First-principles data

post-reactive complex for GaHF2 + SiH4 → GaH2F + SiH3F (ligand exchange, gas phase), singlet by r2SCAN-D4//ωB97X-D3(BJ) (remark: not checked against measurements) => enthalpy minus the summed enthalpies of the isolated reactants, all at 298 K -75.0 kJ mol⁻¹
InF3···PH3 precursor complex on the gas-phase protolysis pathway to In(PH2)F2 + HF, singlet by ωB97M-V//ωB97X-D3(BJ) (remark: not checked against measurements) => enthalpy minus the summed enthalpies of the isolated reactants, all at 298 K -80.9 kJ mol⁻¹
post-reaction complex of the gas-phase protolysis Pt(CH3O)2F4 + CH3OH → Pt(CH3O)3F3 + HF, triplet by ωB97M-V//ωB97X-D3(BJ) (remark: not checked against measurements; strong spin-orbit coupling is left out) => enthalpy minus the summed enthalpies of the isolated reactants, all at 298 K -64.4 kJ mol⁻¹
the reactant complex of the gas-phase silylation ReCl5 + SiHCl3 → Re(SiCl3)Cl4 + HCl, triplet by ωB97M-V//ωB97X-D3(BJ) (remark: not checked against measurements; strong spin-orbit coupling is left out) => enthalpy minus the summed enthalpies of the isolated reactants, all at 298 K -11.3 kJ mol⁻¹
the reactant complex of the gas-phase protolysis Co(EtCp)2 + HCOOH → Co(EtCp)(HCOO) + EtCpH, doublet; EtCpH: 1-ethylcyclopentadiene by PW6B95-D3(BJ)//ωB97X-D3(BJ) (remark: not checked against measurements) => enthalpy minus the summed enthalpies of the isolated reactants, all at 298 K -23.2 kJ mol⁻¹
post-reactive complex for ZrF4 + SiH2I2 → ZrF3I + SiH2FI (ligand exchange, gas phase), singlet by ωB97M-V//ωB97X-D3(BJ) (remark: not checked against measurements) => enthalpy minus the summed enthalpies of the isolated reactants, all at 298 K -49.9 kJ mol⁻¹
the reactant complex of the gas-phase abstraction IrH(PF3)4 + NH2 → Ir(PF3)4 + NH3, doublet by ωB97M-V//ωB97X-D3(BJ) (remark: not checked against measurements; strong spin-orbit coupling is left out) => enthalpy minus the summed enthalpies of the isolated reactants, all at 298 K -7.3 kJ mol⁻¹
the reactant complex of the gas-phase insertion SiH(CH3)3 + GeH2 → CH3Si(CH3)2GeH3, singlet by PBE0-D3(BJ)//ωB97X-D3(BJ) (remark: not checked against measurements) => enthalpy minus the summed enthalpies of the isolated reactants, all at 298 K -66.0 kJ mol⁻¹
an intermediate of the gas-phase ligand exchange NbH3Cp2 + Al(CH3)3 → NbH3(CH3)Cp + Al(CH3)2Cp, singlet, with both the old and the new bonds by PBE0-D3(BJ)//ωB97X-D3(BJ) (remark: not checked against measurements) => enthalpy minus the summed enthalpies of the isolated reactants, all at 298 K 104.0 kJ mol⁻¹